With DFT-PBEsol, we obtain for the (010) surface plane of tantalum niobium oxide (TaNbO5) (Cm, #8) (7.7 Å film) a mean distance to the nearest neighbour of 1.868 Å, a distance between the film's outermost nuclei of 6.262 Å and a shortest distance between two atoms of 1.833 Å. With DFT-PBE, we obtain for the (11-20) surface plane of Ag-In-Sn compound AgInSn (P3m1, #156) (5.1 Å film) a mean distance to the nearest neighbour of 2.930 Å, a distance between the film's outermost nuclei of 3.686 Å and a shortest distance between two atoms of 2.782 Å. With DFT-PBE, we obtain for the (100) surface plane of CsLiTeO4 (I-4, #82) (15.1 Å film) a mean distance to the nearest neighbour of 2.027 Å, a distance between the film's outermost nuclei of 14.40 Å and a shortest distance between two atoms of 1.827 Å. Calculations on the (010) surface plane of hafnium tungsten titanium carbide (Hf2WTiC4) (C2/m, #12) (7.9 Å film) with DFT-PBE yield a mean distance to the nearest neighbour of 2.114 Å, a distance between the film's outermost nuclei of 6.430 Å and a shortest distance between two atoms of 2.014 Å. With DFT-PBE, we obtain for the (010) surface plane of Au-Al compound AuAl (P21/m, #11) (8.7 Å film) a mean distance to the nearest neighbour of 2.565 Å, a distance between the film's outermost nuclei of 6.784 Å and a shortest distance between two atoms of 2.520 Å. With DFT-PBEsol, we obtain for the (100) surface plane of ordered SrZr0.5Ti0.5O3 (I4/m, #87) (8.4 Å film) a mean distance to the nearest neighbour of 2.040 Å, a distance between the film's outermost nuclei of 7.622 Å and a shortest distance between two atoms of 1.760 Å. With DFT-r2SCAN, we obtain for the (11-20) surface of GeC5 (P3m1) (8.3 Å film) a mean distance to the nearest neighbour of 1.567 Å, a distance between the film's outermost nuclei of 9.061 Å and a shortest distance between two atoms of 1.384 Å. Calculations on the (0001) surface of ilmenite-type LiNbO3 (R-3) (18.9 Å film) with DFT-PBEsol yield a mean distance to the nearest neighbour of 1.925 Å, a distance between the film's outermost nuclei of 17.14 Å and a shortest distance between two atoms of 1.881 Å. Calculations on the (10-10) surface plane of La-Pd-Cd-Pb compound La2Pd4CdPb (P-3m1, #164) (8.1 Å film) with DFT-PBEsol yield a mean distance to the nearest neighbour of 2.764 Å, a distance between the film's outermost nuclei of 6.270 Å and a shortest distance between two atoms of 2.665 Å. With DFT-r2SCAN, we obtain for the (001) surface plane of rock salt yttrium monoarsenide (11.5 Å film) a mean distance to the nearest neighbour of 2.872 Å, a distance between the film's outermost nuclei of 8.856 Å and a shortest distance between two atoms of 2.829 Å. Calculations on the (111) surface plane of L12 WCo3 (4.1 Å film) with DFT-PBE yield a mean distance to the nearest neighbour of 2.398 Å, a distance between the film's outermost nuclei of 2.046 Å and a shortest distance between two atoms of 2.398 Å. With rev-vdW-DF2, we obtain for an ultrathin sheet of MoO2Br2 (molybdenum dioxydibromide) (Cc, #9) (1 layer) a mean distance to the nearest neighbour of 2.038 Å, a height between the outermost atoms of 4.865 Å, a lattice constant a of 3.908 Å and a lattice constant b of 7.645 Å.